With RPBE on rescaled r2SCAN geometries, we obtain for a free-standing 2.04 nm diameter [100] nanowire of MoSi2 [I4/mmm] (78 atoms per repeat, as Mo26Si52) (remark: not checked against measurements) an excess energy over the bulk crystal (0 K) of 0.386 eV/atom and an excess energy per nominal surface area (0 K) of 2.31 J/m².

With RPBE on rescaled r2SCAN geometries, we obtain for a substrate-free layer, 0.71 nm thick, parallel to the (001) plane of TiSi₂ [Cmcm] (thickness of 4 atomic planes) (remark: not checked against measurements) an excess energy over the bulk crystal (0 K) of 0.370 eV/atom and an excess energy per nominal surface area (0 K) of 1.46 J/m².

With PBEsol on rescaled r2SCAN geometries, we obtain for a substrate-free layer, 0.63 nm thick, parallel to the (11-20) plane of Pd₂Al₃ [P-3m1] (thickness of 3 atomic planes) (remark: not checked against measurements) an excess energy over the bulk crystal (0 K) of 0.476 eV/atom and an excess energy per nominal surface area (0 K) of 1.53 J/m².

Calculations on an unsupported Ø 0.6 nm nanowire with [110] axial orientation, made of HfN [Fm-3m] (wire stoichiometry Hf₄N₄, 8 atoms in the 1D unit cell) with RPBE on rescaled r2SCAN geometries (remark: not checked against measurements) yield an excess energy over the bulk crystal (0 K) of 1.036 eV/atom and an excess energy per nominal surface area (0 K) of 2.15 J/m².

Calculations on a free-standing 0.87 nm diameter [110] nanowire of Mo3Si [Pm-3n] (28 atoms per repeat, as Mo21Si7) with PBEsol on rescaled r2SCAN geometries (remark: not checked against measurements) yield an excess energy over the bulk crystal (0 K) of 1.345 eV/atom and an excess energy per nominal surface area (0 K) of 3.24 J/m².

Calculations on a substrate-free layer, 1.9 nm thick, parallel to the (0001) plane of VSi₂ [P6₂22] (thickness of 9 atomic planes) with r2SCAN meta-GGA (remark: not checked against measurements; magnetic here, unlike the bulk, perhaps spuriously) yield an excess energy over the bulk crystal (0 K) of 0.171 eV/atom and an excess energy per nominal surface area (0 K) of 2.08 J/m².

Calculations on an unsupported Ø 0.86 nm nanowire with [110] axial orientation, made of Al₃Ti [I4/mmm] (Al3Ti-type (D022), 20 atoms per axial period, composition Al₁₅Ti₅) with PBEsol on rescaled r2SCAN geometries (remark: not checked against measurements) yield an excess energy over the bulk crystal (0 K) of 0.871 eV/atom and an excess energy per nominal surface area (0 K) of 1.92 J/m².

Calculations on a substrate-free layer, 2.95 nm thick, parallel to the (10-11) plane of Re [P6₃/mmc] (28 atomic planes, both surfaces ending in Re 0.35 Å above the adjacent plane as cut) with r2SCAN meta-GGA (remark: not checked against measurements) yield an excess energy over the bulk crystal (0 K) of 0.221 eV/atom and an excess energy per nominal surface area (0 K) of 3.55 J/m².

Calculations on an unsupported Ø 0.43 nm nanowire with [001] axial orientation, made of PdSi [Pnma] (wire stoichiometry Pd₃Si₃, 6 atoms in the 1D unit cell) with PBEsol on rescaled r2SCAN geometries (remark: not checked against measurements; partly reconstructed from the ideal cut) yield an excess energy over the bulk crystal (0 K) of 1.521 eV/atom and an excess energy per nominal surface area (0 K) of 1.79 J/m².

With RPBE on rescaled r2SCAN geometries, we obtain for a free-standing 0.78 nm diameter [110] nanowire of W2N [I41/amd] (24 atoms per repeat, as W16N8) (remark: not checked against measurements; partly reconstructed from the ideal cut) an excess energy over the bulk crystal (0 K) of 0.877 eV/atom and an excess energy per nominal surface area (0 K) of 2.23 J/m².

Calculations on a substrate-free layer, 0.99 nm thick, parallel to the (010) plane of ZrSi₂ [Cmcm] (6 atomic layers, Si termination top and bottom, bulk-truncated d12(Si–Zr) = 2.14 Å) with RPBE on rescaled r2SCAN geometries (remark: not checked against measurements) yield an excess energy over the bulk crystal (0 K, surplus atoms referred to diamond Si) of 0.386 eV/atom and an excess energy per nominal surface area (0 K, surplus atoms referred to diamond Si) of 1.81 J/m².